Computed values

At the ωB97M-V/SMD//B3LYP-D4 level, the intermediate in the aqueous oxidation of the Si-Si bond of Si(SiH3)2F-SiH3 (a cluster model of silicon) by H2O2 with F⁻ (3 further explicit waters, etchant at 1 mol/L, its parts already together, multistep oxidation; at this point: adduct) shows a Si-Si Wiberg bond order (bond to the leaving group) of 0.94, an IAO charge on the central Si atom of 0.58 e, an IAO charge on the leaving Si of 0.36 e and a bond order (Wiberg) of the new Si–O linkage of 0.36.